Computed values

formula, symmetry, system, method, remark, result, experiment
InAlSb2, P3m1, +3.6% shear strain between [11-20] and [0001], DFT (PBEsol), -, min. optical phonon freq. at Γ (imag. as negative) 34.97 1/cm, -
RhCo2, P-6m2, -, DFT (PBE), -, a 2.614 Å; c-axis length 24.82 Å; theoretical density 9.979 g/cc; average nearest-neighbor distance 2.519 Å, -
lead bismuth niobium oxide (Pb2BiNbO6), No. 38, -1% biaxial strain in the (010) plane, r2SCAN meta-GGA, -, a 7.956 Å; unit-cell parameter b 6.461 Å; c-axis length 6.541 Å; theoretical density 8.023 g/cc; average nearest-neighbor distance 2.067 Å; shortest center-to-vertex distance in the Nb coordination polyhedron 1.824 Å, -
CaMoS2Cl, No. 119, +3% uniaxial strain along [100], PET-OMAD-S (machine-learned potential), -, volume 24 Å³/atom, -
Sn2Pb4C3Ge3, No. 156, -, DFT (PBE), -, electronic density of states near the Fermi level (within about 0.4 eV) 0.327 states/eV per atom, -
TiOBr, -, sheet, LDA+U, -, electronic density of states near the Fermi level (within about 0.2 eV) 0.514 states/eV per atom, -
cesium copper fluoride (CsCu2F3), No. 63, -, DFT (PBEsol), doubtful, directional harmonic mean hole mass ⟨1/mh*⟩⁻¹ 3.449 m0, -
rubidium chromium tantalum oxide (RbCr3TaO9), No. 31, -, PBE+U, -, a 3.926 Å; unit-cell parameter b 6.244 Å; c-axis length 14.78 Å, -
Cu-In compound CuIn4, No. 139, "+3% uniaxial strain along [001], other dimensions held", DFT (PBE), -, average nearest-neighbor distance 3.054 Å; shortest center-to-vertex distance in the In coordination polyhedron 2.888 Å; maximum first-shell bond length around indium 3.504 Å, -
Co-Ag compound CoAg, No. 166, -, DFT (PBE), -, volume 15 Å³/atom, -
ordered Hf0.25Ti0.75O2, No. 21, -, SevenNet-0 (machine-learned potential), -, volume 12 Å³/atom, -
TiSnS2Se2, P3m1, -, PBE+D3(BJ), -, formation enthalpy -0.8 eV per atom, -
hafnium tin oxide (HfSnO4), No. 65, +1% biaxial strain in the (001) plane, DFT-LDA, -, ε(0) 17, -
Hf3Si3As8, No. 5, -, DFT (PBEsol), -, calculated bandgap energy 0.0 eV, -
Mo2S3Se, P3m1, -3% uniaxial strain along [0001], GFN1-xTB (tight binding), doubtful: it relaxed to a cell whose proportions differ from the given one's by over 8%, calculated Eg^dir 0.914 eV, -
CrPCl, -, "sheet, +3% uniaxial strain in its plane, at right angles to a shortest lattice vector, other dimensions held", HSEsol, -, calculated bandgap energy 1.7 eV, -
CaMg2Bi2, P-3m1, -, r2SCAN meta-GGA, -, elastic constant C33 68.44 GPa; elastic constant C44 27.11 GPa; νH 0.226; longitudinal sound speed in the polycrystalline material 3.636 km s⁻¹; transverse acoustic velocity vT in polycrystalline form 2.164 km s⁻¹; θD^el 229.5 K, -
lanthanum lutetium oxide (LaLuO3), No. 156, -, r2SCAN meta-GGA, -, calculated bandgap energy 4.5 eV, "LaLuO3 (perovskite, Pnma): optical gap = 5.6 eV"
scandium antimonide (ScSb), No. 225, on the lattice of ScAs, RPBE, -, electronic density of states near the Fermi level (within about 0.2 eV) 0.175 states/eV per atom; avg. Fermi velocity vF 7.844 10⁵ m/s, -
gallium aluminum nitride (GaAl2N3), No. 8, Cm order with 44% unlike pairs, MACE-MPA-0 (machine-learned potential), -, formation enthalpy -1.2 eV per atom, -
ZrPtCo2Si4, Pm, at 8 GPa, PET-OMAD-S (machine-learned potential), -, volume 13 Å³/atom, -
CoPtGeSi, No. 25, -, MS2, -, electronic density of states near the Fermi level (within about 0.2 eV) 0.238 states/eV per atom; avg. Fermi velocity vF 5.137 10⁵ m/s; maximum local spin moment 0.688 μB, -
RuCoNiGe6, P3m1, +1.8% shear strain between [1-100] and [0001], DFT (PBEsol), -, electronic density of states near the Fermi level (within about 0.2 eV) 0.452 states/eV per atom; ΔE vs. the undeformed cell 0.633 meV/atom; stress in shear 0.678 GPa, -
indium gallium oxide (InGaO3), No. 161, -0.8% biaxial strain in the (0001) plane, DFT (PBEsol), -, ΔE vs. the undeformed cell 1.704 meV/atom; average in-plane stress (tensile positive) -3.202 GPa, -